{"formula": "ZnTaNbO6", "sg": "Pbcn", "xc": "HSE06", "electronic dielectric constant": 4.85, "frequency of the softest optical mode at the Brillouin-zone center [1/cm]": 13, "ω_max(Γ) with LO–TO splitting [1/cm]": 911}
{"formula": "tetragonal In2AsP", "sg": "P-4m2, #115", "xc": "r2SCAN+rVV10", "lattice thermal conductivity κa at 300 K from r2SCAN BTE calculations [W/m·K]": 38.68, "phonon thermal conductivity along b at 300 K from r²SCAN Boltzmann transport calculations [W/m·K]": 38.68, "lattice thermal conductivity along [001] at 300 K obtained by solving the BTE with r2SCAN force constants [W/m·K]": 36.00, "phonon mean-free-path at a normalised accumulated thermal conductivity of 0.5 at 300 K (Peierls–Boltzmann equation, r²SCAN) [nm]": 949.9, "average lattice thermal conductivity κL at 300 K without isotope scattering (Boltzmann transport equation, r2SCAN) [W/m·K]": 37.89, "Γ_4ph/Γ_total of heat-carrying phonons at 300 K (r2SCAN, BTE) [%]": 33.0}
{"formula": "K2HgGeTe4", "sg": "I-42m", "case": "(100) surface", "xc": "r2SCAN", "valence band maximum below the vacuum level [eV]": 5.40}
{"formula": "alpha-zinc phosphide", "sg": "P42/nmc, #137", "case": "temperature: 300", "xc": "Boltzmann equation in r2SCAN", "average frequency-normalised phonon broadening at 300 K at the r2SCAN level [%]": 10.4}
{"formula": "c-zirconium(IV) nitride", "xc": "r2SCAN", "electron-phonon coupling strength calculated with r2SCAN at a hole concentration of 0.1 per atom": 0.60, "logarithmic average phonon frequency ω_log at 0.1 holes per atom in r2SCAN [meV]": 32.6, "r2SCAN-based critical temperature for superconductivity in anisotropic theory under p-type doping of 0.1 holes per atom [K]": 7.7, "SC transition temperature (r2SCAN, hole-doped, 0.1 h⁺/atom) [K]": 7.4}
{"formula": "tetragonal La3Mg", "sg": "P4/mmm, #123", "xc": "r2SCAN", "formation energy per atom [eV atom⁻¹]": -0.05}
{"formula": "tetragonal CuGaGe2P4", "sg": "I-4, #82", "case": "temperature: 300", "xc": "PBEsol", "largest eigenvalue of the κl tensor at 300 K (Peierls–Boltzmann equation, DFT-PBEsol) [W/m·K]": 53.39, "directionally averaged isotopically pure lattice thermal conductivity κ_lat at 300 K from the Boltzmann transport equation with the PBEsol functional [W/m·K]": 56.74, "PBEsol-BTE ratio of four-phonon to total scattering for heat-transporting modes at T = 300 K [%]": 13.5, "thermal-conductivity-weighted median phonon mean free path Λ50 at 300 K (Boltzmann transport, PBEsol) [nm]": 437.5, "PBEsol lattice thermal conductivity κa at T = 300 K from the Peierls–Boltzmann equation [W/m·K]": 53.39, "κL along b at 300 K (BTE, PBEsol) [W/m·K]": 53.39}
{"formula": "PtTiO4", "sg": "Cmmm", "xc": "r2SCAN", "rigidity modulus [GPa]": 91, "Young's modulus [GPa]": 244}
{"formula": "Cu2CdSiTe2Se2", "sg": "Fmm2", "xc": "strained cells' stresses (r2SCAN+rVV10)", "longitudinal elastic constant cl (input to AMSET) [GPa]": 93}
{"formula": "orthorhombic WMoTe2S2", "sg": "Pmc21, #26", "xc": "r2SCAN+rVV10, from the elastic constants", "longitudinal elastic wave velocity of the polycrystalline aggregate [km/s]": 3.65, "vt (polycrystal) [km/s]": 2.23, "elastic Debye temperature [K]": 244}
{"formula": "cubic V3O4", "sg": "I4132, #214", "xc": "r2SCAN", "magnetic moment per atom [Bohr magnetons per atom]": 0.00}
{"formula": "orthorhombic aluminum tetraoxycarbide(010) surface", "sg": "Cmc21, #36", "xc": "r2SCAN", "E_surf [J m⁻²]": 1.46}